Simulation summary

Formula, System, Functional, Remark, Average out-of-plane polar displacement of cations relative to anions in the bulk [angstrom]
a shorted capacitor of tetragonal (P4mm) PbZr0.5Ti0.5O3 (001) between Rh-ended RhAl(001) electrodes, "16 cation planes thick, ending in (Zr,Ti)O2 below and PbO above, ordered alloy, CsCl-type RhAl strained to fit the film, abrupt single-domain model, polarized away from the top interface", r2SCAN+rVV10, not checked against measurements, 0.42
a shorted capacitor of polar (Pca21) Hf0.5Zr0.5O2 (001) between O-ended RuO2(100) electrodes, "8 cation planes thick, ordered alloy, rutile RuO2 strained to fit the film, abrupt single-domain model, polarization counted from cubic fluorite, with 1 O removed for each outermost cation at its top interface, polarized away from the top interface", r2SCAN+rVV10, not checked against measurements, 0.29
"MFM capacitor at V = 0 (film: Pca21 Hf₀.₅Zr₀.₅O₂ (001), both electrodes: TaN (111) with Ta termination)", "ordered alloy slab spanning 8 cation planes, NaCl-structure TaN constrained to the film's in-plane lattice, one domain, abrupt interfaces, 1/2 extra fluorine per outermost cation at the top interface, P referenced to cubic fluorite and pointing away from that interface", r2SCAN+rVV10, not checked against measurements, 0.29
shorted capacitor of polar (Pca21) Hf0.5Zr0.5O2 (001) on Ti-ended TiN(111) and under Ta-ended TaN(111), "8 cation planes thick, ordered alloy, rock-salt TiN and rock-salt TaN strained to fit the film, abrupt single-domain model, polarization counted from cubic fluorite, polarized away from the top interface", r2SCAN+rVV10, not checked against measurements; the film became distorted at an interface, 0.29
wurtzite Al₀.₆₇Sc₀.₃₃N(0001) thin-film capacitor with its top and bottom Pt(111) electrodes shorted together, "8 cation planes thick, ordered alloy with zigzag chains of the rarer cation, fcc Pt strained to fit the film, single domain, with In in place of all the outermost cations at its top interface, polarized away from the top interface", r2SCAN+rVV10, not checked against measurements, 0.50
a shorted capacitor of wurtzite AlN (0001) between Pt(111) electrodes, "8 cation planes thick, fcc Pt strained to fit the film, abrupt single-domain model, with 1/3 N removed for each outermost cation at its top interface, polarized toward the top interface", r2SCAN+rVV10, not checked against measurements, 0.59
a shorted capacitor of wurtzite Al0.67Sc0.33N (0001) between Mo(110) electrodes, "8 cation planes thick, ordered alloy with zigzag chains of the rarer cation, bcc Mo strained to fit the film, single domain, with 1/3 F added for each outermost cation at its top interface, polarized away from the top interface", r2SCAN+rVV10, not checked against measurements, 0.50
shorted capacitor of polar (Pca21) Hf0.5Zr0.5O2 (001) on Ti-ended TiN(111) and under Pd(111), "8 cation planes thick, ordered alloy, rock-salt TiN and fcc Pd strained to fit the film, abrupt single-domain model, polarization counted from cubic fluorite, polarized away from the top interface", r2SCAN+rVV10, not checked against measurements; the film became distorted at an interface, 0.29